We ran hybrid DFT (HSE06) on V_O with added N near the a-SiO2/a-InGaZnO4 interface (model 2) (d_int = 0.5 Å (in a-InGaZnO4, from interface #1)) (remark: one site in one model; includes a wider rearrangement of the stack; a lower structure may be missing; not checked against measurements) and found that its binding energy with respect to atomic N (positive = exothermic binding), q = +2 → +2 is 1.18 eV, its binding energy of N relative to a free N atom (positive if bound), Fermi level at the VBM of amorphous InGaZnO4 is 2.17 eV, its E_b(N) at E_F = midgap of a-InGaZnO4 (vs. free N atom, E_b > 0 means bound) is 1.89 eV and its nitrogen binding energy (positive when bound, relative to the free atom) for E_F at the bottom of the conduction band of amorphous InGaZnO4 is 5.29 eV.